DFT results

Formula & Symmetry & Case & Theory & Result \\
\hline
SnWO5 & Pmma & - & rev-vdW-DF2 & maximum first-shell bond length around oxygen 2.158 Å \\
sillimanite (Al$_2$SiO$_5$) & - & +1.5% biaxial strain in the (100) plane & GGA-PBEsol & maximum first-shell bond length around oxygen 1.947 Å; strain component in the direction normal to (100) -1.537 % \\
Hf2S3O & P21 & -1.6% biaxial strain in the (100) plane & GGA-PBE & maximum first-shell bond length around oxygen 2.110 Å; strain component in the direction normal to (100) 1.782 % \\
SnSi2O6 & C2 & +1.5% biaxial strain in the (001) plane & GGA-PBEsol & maximum first-shell bond length around oxygen 1.647 Å; strain component in the direction normal to (001) -0.595 % \\
Ge$_3$HfO$_8$ & Immm, no. 71 & - & GGA-PBEsol & maximum first-shell bond length around oxygen 2.039 Å \\
HfNbTi$_2$O$_8$ & Pmmm, no. 47 & -2.4% biaxial strain in the (001) plane & r2SCAN meta-GGA & maximum first-shell bond length around oxygen 2.053 Å; strain component in the direction normal to (001) 1.069 % \\
ordered Ge$_{0.25}$Si$_{0.75}$O$_2$ & Immm, no. 71 & at 8 GPa & GGA-PBEsol & maximum first-shell bond length around oxygen 1.858 Å; dilatation ΔV/V -2.730 % \\
TiVO4 & Cmmm & +1.6% biaxial strain in the (100) plane & GGA-PBEsol & maximum first-shell bond length around oxygen 2.034 Å; strain component in the direction normal to (100) -0.594 % \\
HfTaGeO$_6$ & Imm2, no. 44 & at 5 GPa & r2SCAN meta-GGA & maximum first-shell bond length around oxygen 2.559 Å; dilatation ΔV/V -2.040 % \\
M'-YTaO4 & P2/c & +3% biaxial strain in the (100) plane & GGA-PBEsol & maximum first-shell bond length around oxygen 2.002 Å; strain component in the direction normal to (100) -2.017 % \\
MgFeO$_2$ & Pmmm, no. 47 & +1% biaxial strain in the (001) plane & GGA-PBE & maximum first-shell bond length around oxygen 2.167 Å; strain component in the direction normal to (001) -0.871 % \\
Ta$_3$SbO$_{10}$ & Pm, no. 6 & -1.6% uniaxial strain along [100] & GGA-PBEsol & maximum first-shell bond length around oxygen 2.041 Å \\